| Formula | Symmetry | Method | Result |
|---|---|---|---|
| Y<sub>2</sub>SnSe | No. 166 | PET-OMat-S (machine-learned potential) | modulus of rigidity (Hill average) 27.03 GPa; VRH Young's modulus 70.29 GPa; single-crystal elastic constant C11 85.71 GPa; single-crystal elastic constant C12 44.06 GPa; single-crystal elastic constant C13 43.06 GPa; single-crystal elastic constant C33 96.05 GPa |
| Ti<sub>2</sub>MoAu | No. 40 | GGA-PBEsol | modulus of rigidity (Hill average) 79.57 GPa; VRH Young's modulus 209.1 GPa; Hill-averaged Poisson ratio 0.314; speed of sound (longitudinal, polycrystalline) 5.357 km/s; aggregate shear-wave velocity V<sub>S</sub> 2.791 km/s; θ<sub>D</sub> from elastic constants 370.6 K |
| ZrPdAg | No. 129 | MACE-MPA-0 (machine-learned potential) | modulus of rigidity (Hill average) 40.01 GPa; VRH Young's modulus 106.7 GPa; single-crystal elastic constant C11 138.0 GPa; single-crystal elastic constant C12 99.65 GPa; single-crystal elastic constant C13 87.44 GPa; single-crystal elastic constant C33 139.2 GPa |
| ordered Al<sub>0.5</sub>In<sub>0.5</sub>N | No. 31 | r2SCAN meta-GGA | modulus of rigidity (Hill average) 87.19 GPa; VRH Young's modulus 223.3 GPa; Hill-averaged Poisson ratio 0.280; empirically predicted hardness H<sub>V</sub> 13.17 GPa; speed of sound (longitudinal, polycrystalline) 7.188 km/s |
| MgZnSe2 | R3m | PET-OMat-S (machine-learned potential) | modulus of rigidity (Hill average) 20.44 GPa; VRH Young's modulus 53.87 GPa; single-crystal elastic constant C11 81.54 GPa; single-crystal elastic constant C12 35.01 GPa; single-crystal elastic constant C13 30.11 GPa; single-crystal elastic constant C33 89.69 GPa |
| ordered Bi<sub>2</sub>Te<sub>2</sub>Se<sub>0.5</sub>S<sub>0.5</sub> | No. 10 | DFT-LDA | modulus of rigidity (Hill average) 23.85 GPa; VRH Young's modulus 59.60 GPa; highest Γ-point phonon frequency of the simulation cell 181.2 cm-1; Hill-averaged Poisson ratio 0.249 |
| MoNb<sub>3</sub>C<sub>2</sub>N<sub>2</sub> | No. 123 | PET-OMat-S (machine-learned potential) | modulus of rigidity (Hill average) 127.2 GPa; VRH Young's modulus 334.6 GPa; single-crystal elastic constant C11 602.4 GPa; single-crystal elastic constant C12 163.6 GPa; single-crystal elastic constant C13 149.0 GPa; single-crystal elastic constant C33 584.6 GPa |
| K<sub>2</sub>HfWO<sub>6</sub> | No. 225 | GGA-PBEsol | modulus of rigidity (Hill average) 115.2 GPa; VRH Young's modulus 286.1 GPa; Hill-averaged Poisson ratio 0.241; speed of sound (longitudinal, polycrystalline) 6.987 km/s; aggregate shear-wave velocity V<sub>S</sub> 4.079 km/s |